First-principles data

Q: What does r2SCAN give for Lu2Fe2O3Se2 (space group I4/mmm, #139)?
A: The magnetic moment is 0.89 μB per atom.

Q: What does PBEsol+SOC give for Fe5Pb (space group P4/mmm, #123) (spins ferromagnetic)?
A: The magnetic moment is 2.05 μB per atom.